Simulation summary

Task: estimate the r2SCAN+rVV10 result for antipolar o-HfO2 (Pbca) with 6.25% Nd cation substitution compensated by 1.56% vacancies on the O sublattice (εxx = εyy = -2% referred to the polar phase's (111) plane, this phase's own lowest-energy orientation, one SQS realization, Hf30Nd2O63).
Answer: average QTAIM atomic charge of Nd 2.19 e, average QTAIM atomic charge of Hf 2.72 e and average QTAIM atomic charge of O -1.36 e